{"compound": "Sm2Ni2In", "space_group": "Cmmm", "method": "r2SCAN", "ρ [g/cm^3]": 8.33, "E_hull (compound itself excluded from the hull) [meV atom⁻¹]": -29, "total density of states (TDOS) at E_F [per eV per atom]": 0.56}
{"compound": "BaB2O4", "space_group": "R3c", "method": "r2SCAN", "ρ [g/cm^3]": 3.83, "E_hull (compound itself excluded from the hull) [meV atom⁻¹]": 8, "atomization energy per atom [eV atom⁻¹]": 6.58, "measured": "density 3.85 g/cm³ (β, calculated from X-ray cell, X-ray diffraction)"}
{"compound": "anti-bixbyite Mg3As2", "system": "spin-unpolarized", "method": "r2SCAN", "ρ [g/cm^3]": 3.13, "atomization energy per atom [eV atom⁻¹]": 2.97, "measured": "Mg3As2 (Mn2O3 type, Ia-3): density 3.148 g/cm³"}
{"compound": "ordered chalcopyrite SnZnP2", "method": "r2SCAN", "ρ [g/cm^3]": 4.52, "E_hull (compound itself excluded from the hull) [meV atom⁻¹]": -26, "atomization energy per atom [eV atom⁻¹]": 3.15, "measured": "density 4.527 g/cm³ (chalcopyrite, X-ray)"}
{"compound": "CaPdCu", "space_group": "Imma", "method": "r2SCAN", "ρ [g/cm^3]": 6.57, "E_hull (compound itself excluded from the hull) [meV atom⁻¹]": -3, "atomization energy per atom [eV atom⁻¹]": 3.85, "total density of states (TDOS) at E_F [per eV per atom]": 0.29}
{"compound": "InBaSb", "space_group": "Pnma", "method": "r2SCAN+rVV10", "ρ [g/cm^3]": 5.73, "E_hull (compound itself excluded from the hull) [meV atom⁻¹]": 0, "atomization energy per atom [eV atom⁻¹]": 3.47, "total density of states (TDOS) at E_F [per eV per atom]": 0.08}
{"compound": "PbCaSr", "space_group": "Pnma", "method": "optB86b-vdW", "ρ [g/cm^3]": 5.32, "E_hull (compound itself excluded from the hull) [meV atom⁻¹]": -30}
{"compound": "AgFe(SeO3)2", "space_group": "Pna21", "method": "r2SCAN+U", "ρ [g/cm^3]": 4.91, "E_hull (compound itself excluded from the hull) [meV atom⁻¹]": -21}
{"compound": "Zn4CuPd3", "space_group": "P4/mmm", "method": "r2SCAN", "ρ [g/cm^3]": 9.86, "E_hull (compound itself excluded from the hull) [meV atom⁻¹]": 12, "atomization energy per atom [eV atom⁻¹]": 3.22, "total density of states (TDOS) at E_F [per eV per atom]": 0.26}
{"compound": "Mo3Li4O8", "space_group": "C2", "method": "r2SCAN+U+rVV10", "ρ [g/cm^3]": 4.62, "E_hull (compound itself excluded from the hull) [meV atom⁻¹]": 72}
{"compound": "Y4PtCu3", "space_group": "Pmm2", "method": "r2SCAN", "ρ [g/cm^3]": 7.08, "E_hull (compound itself excluded from the hull) [meV atom⁻¹]": 8, "atomization energy per atom [eV atom⁻¹]": 4.76, "total density of states (TDOS) at E_F [per eV per atom]": 0.69}
{"compound": "Sn2Sm2O7", "space_group": "Fd-3m", "method": "r2SCAN", "ρ [g/cm^3]": 7.41, "E_hull (compound itself excluded from the hull) [meV atom⁻¹]": -110}
{"compound": "MnPt5", "space_group": "C2/m", "method": "r2SCAN", "ρ [g/cm^3]": 18.84, "E_hull (compound itself excluded from the hull) [meV atom⁻¹]": 42, "atomization energy per atom [eV atom⁻¹]": 5.59, "total density of states (TDOS) at E_F [per eV per atom]": 1.05}
{"compound": "Ti10Ge3As3", "space_group": "P-62m", "method": "r2SCAN+rVV10", "ρ [g/cm^3]": 6.06, "E_hull (compound itself excluded from the hull) [meV atom⁻¹]": 13, "atomization energy per atom [eV atom⁻¹]": 5.30, "total density of states (TDOS) at E_F [per eV per atom]": 0.67}
{"compound": "AuPd2Th2", "space_group": "P4/mbm", "method": "r2SCAN", "ρ [g/cm^3]": 12.61, "E_hull (compound itself excluded from the hull) [meV atom⁻¹]": -4, "atomization energy per atom [eV atom⁻¹]": 5.51, "total density of states (TDOS) at E_F [per eV per atom]": 0.69}
{"compound": "Al2CuRh3", "space_group": "P4/mmm", "method": "r2SCAN", "ρ [g/cm^3]": 9.05, "E_hull (compound itself excluded from the hull) [meV atom⁻¹]": 29, "atomization energy per atom [eV atom⁻¹]": 5.35, "total density of states (TDOS) at E_F [per eV per atom]": 0.43}
{"compound": "Al7Pt4Sc3", "space_group": "C2/m", "method": "r2SCAN", "ρ [g/cm^3]": 7.71, "E_hull (compound itself excluded from the hull) [meV atom⁻¹]": 56, "atomization energy per atom [eV atom⁻¹]": 5.31, "total density of states (TDOS) at E_F [per eV per atom]": 0.44}
{"compound": "W2Li3N5", "space_group": "I41", "method": "r2SCAN", "ρ [g/cm^3]": 5.62, "E_hull (compound itself excluded from the hull) [meV atom⁻¹]": 124, "atomization energy per atom [eV atom⁻¹]": 5.11}
{"compound": "BiSb7Te12", "space_group": "C2/m", "method": "HSE06+D3", "ρ [g/cm^3]": 7.03, "E_hull (compound itself excluded from the hull) [meV atom⁻¹]": -2}
{"compound": "ordered SrIn1.5Al0.5", "space_group": "P3m1", "method": "r2SCAN", "ρ [g/cm^3]": 5.28, "E_hull (compound itself excluded from the hull) [meV atom⁻¹]": 16, "atomization energy per atom [eV atom⁻¹]": 2.92, "total density of states (TDOS) at E_F [per eV per atom]": 0.10}
{"compound": "TiNbSbO6", "space_group": "P-1", "method": "r2SCAN+U", "ρ [g/cm^3]": 5.36, "E_hull (compound itself excluded from the hull) [meV atom⁻¹]": 6}
{"compound": "Ba2La2Se5", "space_group": "Cmce", "method": "r2SCAN", "ρ [g/cm^3]": 5.69, "E_hull (compound itself excluded from the hull) [meV atom⁻¹]": 14, "atomization energy per atom [eV atom⁻¹]": 5.10}
{"compound": "Ga2CdSe2S2", "space_group": "C2", "method": "r2SCAN", "ρ [g/cm^3]": 4.60, "E_hull (compound itself excluded from the hull) [meV atom⁻¹]": 3, "atomization energy per atom [eV atom⁻¹]": 3.33}
{"compound": "UPr3O7", "space_group": "Cmcm", "method": "HSE06", "ρ [g/cm^3]": 7.39, "E_hull (compound itself excluded from the hull) [meV atom⁻¹]": -39}